DFT results

ScAlP2(11-20) surface (P3m1) (t_film = 8.0 Å) was studied in DFT-PBE, where its calculated band gap equals 1.4 eV.
Within DFT-PBEsol, ZrTiN2 (C2/m) is found to have a calculated band gap of 0.0 eV.
The (110) surface of TiAu2 (I4/mmm) (7.2 Å film) was studied in DFT-PBEsol, where its electron work function equals 4.8 eV.
Within revTPSS, a neutral sodium-on-platinum antisite (Na_Pt) (6-fold site) in NaPt2Se3 (P63mc) (24-atom supercell) (remark: doubtful: the moment doesn't fit the electron count, so bands are partly filled on this k-mesh) is found to have a net μ_spin per cell of 0.777 Bohr magnetons and a highest spin moment of any atom of 0.194 Bohr magnetons.